Computed values

- wurtzite AlN:B with 25% cation substitution and B columns running along the c axis, Al36B12N48 supercell, zero stress: HSE06 on r²SCAN+rVV10 geometries (remark: this method missed its lab check) theoretical electronic band gap (counting any defect levels) 5.86 eV
- polar orthorhombic (Pca21) HfO2 with Zr on 75% of the cation sites, with the dopants filling adjacent cation planes in turn, normal to the polar phase's b axis, stress-free, Zr24Hf8O64 cell, uniform polarization reversal with the polar and spacer layers swapping roles: HSE06 on r²SCAN+rVV10 geometries (remark: another path to the same state is lower) theoretical electronic band gap (at the transition state) 6.34 eV
- Ca-Zr co-doped wurtzite GaN with 25% Ca and 25% Zr on the cation sites, cell and ions relaxed to zero stress, single Ga24Ca12Zr12N48 SQS cell: r²SCAN+rVV10 (remark: the same calculation in HSE06 missed its lab check) theoretical electronic band gap (counting any defect levels) 1.79 eV
- yttrium-doped wurtzite AlN (16.7% of cation sites), zero external stress, single Al40Y8N48 SQS cell, concerted ferroelectric switching via layered hexagonal geometry: HSE06 on r²SCAN+rVV10 geometries theoretical electronic band gap (at the transition state) 3.29 eV
- tetragonal ZrO2 (P42/nmc) whose cation sites are 12.5% Y and 6.25% Si and whose O sites are 3.12% vacant for charge compensation, cell and ions relaxed to zero stress, single Zr26Y4Si2O62 SQS cell: HSE06 on r²SCAN+rVV10 geometries (remark: not checked against measurements) theoretical electronic band gap (counting any defect levels) 5.54 eV
- anatase TiO2 co-doped with 2 Ga and 1 W on Ti sites per 16 formula units, energetically most favorable arrangement found, stress-free cell (P-4m2): DD-PBE0 on r²SCAN+rVV10 geometries (remark: not checked against measurements) theoretical electronic band gap 3.68 eV
- Hf0.5Zr0.5O2 in the tetragonal P42/nmc structure with Sr replacing 3.12% of the cations, charge-balanced by vacancies on 1.56% of the O sites, cell and ions relaxed to zero stress, single Zr16Hf15SrO63 SQS cell: HSE06 on r²SCAN+rVV10 geometries (remark: not checked against measurements; the tetragonal cell is distorted, and is tetragonal only on average) theoretical electronic band gap (counting any defect levels) 5.64 eV
- polar o-phase of ZrO2 (Pca2₁), epitaxially strained to the (111) plane of the polar phase at -1% biaxial strain, in its own lowest-energy orientation: LDA (remark: not checked against measurements) theoretical electronic band gap 3.92 eV
- ZrO2 in the tetragonal P42/nmc phase with 12.5% lutetium and 12.5% tantalum substitution on the cation sublattice, cell and ions relaxed to zero stress, single Zr24Lu4Ta4O64 SQS cell: HSE (remark: not checked against measurements) theoretical electronic band gap (counting any defect levels) 5.39 eV
- vacancy-compensated antipolar Pbca-Hf0.5Zr0.5O2 (6.25 cation% Al, 3.12 cation% Si, 1.56% of O sites vacant), cell and ions relaxed to zero stress, single Zr15Hf14Al2SiO63 SQS cell: HSE06 on r²SCAN+rVV10 geometries (remark: not checked against measurements) theoretical electronic band gap (counting any defect levels) 5.24 eV
- HfO2 in the tetragonal P42/nmc structure with Sc replacing 6.25% of the cations, charge-balanced by vacancies on 1.56% of the O sites, in-plane lattice fixed to the polar phase's (111) plane at +1% biaxial strain, most stable orientation of this phase, one Hf30Sc2O63 special quasirandom structure: LDA (remark: not checked against measurements; the tetragonal cell is distorted, and is tetragonal only on average) theoretical electronic band gap (counting any defect levels) 4.30 eV
- two-dimensional GeSe monolayer with the SnS-type lattice, zigzag strain: +2%, armchair axis: fixed, ions relaxed, initial structure: polar: r²SCAN+rVV10 (remark: not checked against measurements) theoretical electronic band gap 1.75 eV
- Be-Ge co-doped wurtzite AlN with 25% Be and 25% Ge on the cation sites, cell and ions relaxed to zero stress, single Al24Be12Ge12N48 SQS cell: HSE (remark: this method missed its lab check) theoretical electronic band gap (counting any defect levels) 4.14 eV
- CoSb2-type RhP2: rev-vdW-DF2 (remark: on a k-mesh that can miss the band edges) theoretical electronic band gap 0.47 eV; vs lab value: optical gap 1.0 eV (powder, 298 K, approximate, diffuse reflectance)
- polar orthorhombic (Pca21) Hf0.5Zr0.5O2 with Ge on 3.12% of the cation sites and Ti on 3.12% of the cation sites, stress-free, one quasi-random Hf15Zr15GeTiO64 cell: HSE (remark: not checked against measurements) theoretical electronic band gap (counting any defect levels) 4.80 eV
- polar o-Hf0.5Zr0.5O2 with 3.12% of the cations replaced by Be and 1.56% of the O sites left vacant as compensation, (111) growth plane, -2% biaxial strain, disorder represented by a single quasi-random Zr16Hf15BeO63 supercell: HSE06 on r²SCAN+rVV10 geometries (remark: not checked against measurements) theoretical electronic band gap (counting any defect levels) 5.51 eV
- N/F co-substituted rutile TiO2 (1 N and 1 F per 8 f.u., each replacing one O), most stable of the configurations tested, unstressed, monoclinic Cm: GGA-PBEsol (remark: not checked against measurements) theoretical electronic band gap 1.80 eV
- zinc blende GaN with Ca on 12.5% of the cation sites and Zr on 12.5% of the cation sites, stress-free, one quasi-random Ga36Ca6Zr6N48 cell: r²SCAN+rVV10 (remark: the same calculation in HSE06 missed its lab check) theoretical electronic band gap (counting any defect levels) 1.69 eV
- anatase TiO2 with 2 Al for Ti and 1 O vacancy in 24 formula units, lowest arrangement found, stress-free, space group P2/m: DD-PBE0 on r²SCAN+rVV10 geometries (remark: not checked against measurements) theoretical electronic band gap 3.75 eV
- P42/nmc-phase Hf0.5Zr0.5O2 whose cation sites are 12.5% Al and whose anion sites are 6.25% F, cell and ions relaxed to zero stress, single Hf14Zr14Al4O60F4 SQS cell: GGA-PBEsol (remark: not checked against measurements; the tetragonal cell is distorted, and is tetragonal only on average) theoretical electronic band gap (counting any defect levels) 4.05 eV
- tetragonal (P42/nmc) Hf0.5Zr0.5O2 with uncompensated vacancies on 1.56% of the O sites, clamped to the polar phase's (001) plane at 0% biaxial strain, in its own lowest orientation, one quasi-random Hf16Zr16O63 cell: HSE06 on r²SCAN+rVV10 geometries (remark: not checked against measurements) theoretical electronic band gap (counting any defect levels) 2.31 eV
- Pca2₁ HfO2 with 37.5% Ce on the cation sites, fully relaxed, one Hf20Ce12O64 SQS, uniform shift-across (SA) switching path through Pbcm, O passing through the cation planes: HSE06 on r²SCAN+rVV10 geometries (remark: the polar phase is strongly distorted) theoretical electronic band gap (at the transition state) 3.37 eV
- Gd,Nb-codoped polar orthorhombic ZrO2 (Pca2₁) with 3.12% Gd and 3.12% Nb on the cation sites, cell and ions relaxed to zero stress, single Zr30GdNbO64 SQS cell: HSE (remark: not checked against measurements; 4f levels left out) theoretical electronic band gap (counting any defect levels) 4.78 eV
- yttrium- and silicon-doped Pca2_1 HfO2 with the two dopants on 6.25% and 3.12% of the cation sites respectively and 1.56% of the O sites vacant for charge compensation, fully relaxed, one Hf29Y2SiO63 SQS, uniform switching through the tetragonal P4_2/nmc structure: HSE06 on r²SCAN+rVV10 geometries theoretical electronic band gap (at the transition state) 5.41 eV
- layered hexagonal (held flat) AlN with B on 12.5% of the cation sites and Y on 12.5% of the cation sites, stress-free, one quasi-random Al36B6Y6N48 cell: r²SCAN (remark: the same calculation in HSE06 missed its lab check) theoretical electronic band gap (counting any defect levels) 2.79 eV
- Y-doped m-ZrO2 (P21/c, 6.25% cation substitution, 1.56% of O sites vacant for charge compensation, dopants filling successive cation planes normal to the polar-phase c axis), Zr30Y2O63 supercell, zero stress: LDA (remark: not checked against measurements) theoretical electronic band gap (counting any defect levels) 3.56 eV
- wz-AlN with O impurities on 6.25% of anion lattice sites, compensated by vacancies on 2.08% of cation lattice sites, (0001) film under -1% biaxial epitaxial strain, Al47N45O3 cell: r²SCAN+rVV10 (remark: the same calculation in HSE06 missed its lab check) theoretical electronic band gap (counting any defect levels) 4.01 eV
- AlN in the flat-layer P6_3/mmc-type hexagonal structure (planarity imposed), with Ca on 4.17% and Si on 4.17% of cation sites, cell and ions relaxed to zero stress, single Al44Ca2Si2N48 SQS cell: GGA-PBEsol (remark: the same calculation in HSE06 missed its lab check) theoretical electronic band gap (counting any defect levels) 2.99 eV
- anatase-phase TiO2 with 1 Sr substituted for Ti and 1 O atom removed in a cell of 8 formula units, minimum-energy configuration among those examined, symmetry P1, at zero applied stress: DD-PBE0 on r²SCAN+rVV10 geometries (remark: not checked against measurements; the anatase cell is probably only metastable; the anatase cell is partly reconstructed) theoretical electronic band gap 4.25 eV
- polar orthorhombic (Pca21) ZrO2 with Ce on 6.25% of the cation sites, (111) film at -3% biaxial strain, one quasi-random Zr30Ce2O64 cell: r²SCAN+rVV10 (remark: not checked against measurements) theoretical electronic band gap (counting any defect levels) 2.49 eV
- Pca2₁ Hf0.5Zr0.5O2 with 6.25% Ce on the cation sites, (111) growth plane, +3% biaxial strain, disorder represented by a single quasi-random Hf15Zr15Ce2O64 supercell: HSE06 on r²SCAN+rVV10 geometries (remark: not checked against measurements) theoretical electronic band gap (counting any defect levels) 3.88 eV
- Hf0.5Zr0.5O2 in the tetragonal P42/nmc structure with Sc replacing 12.5% of the cations, charge-balanced by vacancies on 3.12% of the O sites, in-plane lattice fixed to the polar phase's (001) plane at 0% biaxial strain, most stable orientation of this phase, one Hf14Zr14Sc4O62 special quasirandom structure: r²SCAN+rVV10 (remark: not checked against measurements) theoretical electronic band gap (counting any defect levels) 4.52 eV